First-principles data

crystal & symmetry & theory & surface energy [J/m2] \\
\hline
Sc3P2S (01-13) surface & P-3m1, no. 164 & r²SCAN & 0.95 \\